wurtzite AlN in P63mc, Li on Al's site next to Zn on Al's site, charge 0, spin 3/2, about Cs symmetry, nucleus: Al with 4 N at 1.87 to 1.89 Å, 1.89 Å from the atom with the most spin, mean of 2 alike, the lower in isotropic coupling's size of 2 such / r2SCAN on HSE06 geometries (remark: the isotropic part lacks core polarization) / isotropic component of the aluminum-27 hyperfine interaction: -8.62 MHz / ²⁷Al anisotropic hyperfine constant b (A∥ = a + 2b): 0.29 MHz
sapphire (Al2O3), Al-site C neighboring Al-site Zr (CAl–ZrAl), charge +1, spin 1/2, about C3 symmetry, nucleus: Al with 6 O at 1.77 to 2.21 Å, 3.0 Å from the atom with the most spin, mean of 3 alike / r2SCAN on HSE06 geometries (remark: this charge is never the stable one; the isotropic part lacks core polarization) / isotropic component of the aluminum-27 hyperfine interaction: 6.73 MHz / ²⁷Al anisotropic hyperfine constant b (A∥ = a + 2b): 1.13 MHz